crystal & space group & method & α$_{dir}$(589 nm) [per μm] \\
\hline
C$_{26}$H$_{20}$N$_{2}$O$_{4}$S$_{4}$ & No. 2 & r²SCAN+rVV10 shifted to the HSE06 gap & 23 \\
Co$_{2}$Li$_{5}$Ni$_{3}$O$_{10}$ & No. 2 & r²SCAN+U shifted to the HSE06 gap & 14 \\
K$_{2}$Se$_{6}$U$_{2}$V & No. 12 & r²SCAN+rVV10 shifted to the HSE06 gap & 40 \\
RaMoN3 & C2/m & r²SCAN shifted to the HSE06 gap & 22 \\